When the (10-10) surface of Ca2Pt6Si3 (P-62m) is calculated with r2SCAN, the surface energy is 1.23 J/m².

We ran r2SCAN on a (0001)-oriented Tl₂BaTe₂ surface (R3̄m) and found that its surface energy is 0.11 J/m².